Computed values

U2Tc (Cmmm) | r²SCAN | density 16.93 g/cm³ | energy above competing phases 141 meV/atom | cohesive energy 5.70 eV/atom | states at Fermi level 1.54 per eV per atom
NbGaSi (Cmcm), (010) facet | the study of adsorption in HSE06+D4 (starting from r²SCAN's structures) | adsorption energy of O by HSE06+D4 -0.23 eV
CuAu₂SbO₄ (P1) | r²SCAN | formation energy -0.5 eV/atom
WMo (Fd-3m), dilute Sb solute | r²SCAN | heat of solution of Sb 1.36 eV | heat of solution of Sb at saturation 1.36 eV | change of volume by one atom of Sb 3.4 Å³
tetradymite Bi2Te2S (R-3m) | r²SCAN | density 7.03 g/cm³ | energy above competing phases -10 meV/atom | cohesive energy 2.73 eV/atom [experiment: density = 7.581 g/cm³ (tetradymite, natural mineral)]
LaCdO (P4/nmm), (001) facet | r²SCAN | surface energy 0.8 J/m2
HfIrCu (Cmcm), (021) facet | r²SCAN | surface energy 2.1 J/m2
Ag₆CdCl₈ (Fm3̄m) | HSE06 | theoretical least direct gap 2.59 eV
FeCoGe4 (I422) | the RPA on formation and cohesion (on r²SCAN's orbitals) | cohesive energy by the RPA 3.93 eV per atom
Sr₂Ga₇Ge (P4mm) | r²SCAN+rVV10 | volume 21 Å³/atom
RuB2 (Pmmn) | r²SCAN | elongation of the equilibrium shape 1.13 | flatness of the equilibrium shape 1.21 | share of the equilibrium shape on its main form of face 39.6 % | mean surface energy of the equilibrium shape 2.62 J/m² | formation energy of a 5 nm particle -0.122 eV per atom | sphericity of the equilibrium shape 0.93
LiInSe2 (Pna21) | r²SCAN+rVV10 | density 4.48 g/cm³ | energy above competing phases -54 meV/atom | cohesive energy 3.44 eV/atom [experiment: density = 4.47 g/cm³ (orthorhombic)]
scheelite-type praseodymium orthoarsenate | HSE06 (remark: 4f moments left out) | magnetic moment 0.0 μB/atom
ScHf₂N₃ (P3̄m1) | GGA-PBEsol | mean surface energy of the equilibrium shape 1.656 J/m² | share of the equilibrium shape on its main form of face 100 % | flatness of the equilibrium shape 1 | elongation of the equilibrium shape 1 | sphericity of the equilibrium shape 0.81 | formation energy of a 5 nm particle -1.823 eV per atom
TmFe2B2 (I4/mmm), (001) surface | r²SCAN | surface energy 2.4 J/m2
BaCuS₃ (P2₁/c) | r²SCAN | magnetic moment 0.0 μB/atom